{"formula": "Zr2Co2SnTe", "sg": "I-42d", "xc": "r2SCAN+rVV10", "bulk modulus K [GPa]": 145}
{"formula": "Hf4C3Br2", "sg": "P-3m1", "xc": "r2SCAN meta-GGA", "bulk modulus K [GPa]": 60}
{"formula": "WMoS4", "sg": "R-3m", "xc": "r2SCAN+rVV10", "bulk modulus K [GPa]": 57}
{"formula": "La2ScCu3Sb4", "sg": "I-42d", "xc": "r2SCAN meta-GGA", "bulk modulus K [GPa]": 75}
{"formula": "Sr2CuO2F2", "sg": "I4/mmm", "xc": "r2SCAN+U", "bulk modulus K [GPa]": 102}
{"formula": "Co8Pt", "sg": "I4/mmm", "xc": "r2SCAN meta-GGA", "bulk modulus K [GPa]": 201}
{"formula": "Be5Si2N6", "sg": "Pmm2", "xc": "r2SCAN meta-GGA", "bulk modulus K [GPa]": 239}
{"formula": "LiMgMn2GeAs", "sg": "P4mm", "xc": "DFT (PBEsol)", "bulk modulus K [GPa]": 85}
{"formula": "ScIrSi", "sg": "Pnma", "xc": "r2SCAN meta-GGA", "bulk modulus K [GPa]": 181}
{"formula": "Ba2NiTiO5", "sg": "P4/mmm", "xc": "r2SCAN+rVV10", "bulk modulus K [GPa]": 160}
{"formula": "NiS (nickel sulphide)", "sg": "P213", "xc": "r2SCAN meta-GGA", "bulk modulus K [GPa]": 83, "experiment": "NiS (NiAs type, P63/mmc): bulk modulus 156 GPa (diamond-anvil powder XRD)"}
{"formula": "Cu3AsS4", "sg": "Pmn21", "xc": "r2SCAN meta-GGA", "bulk modulus K [GPa]": 82}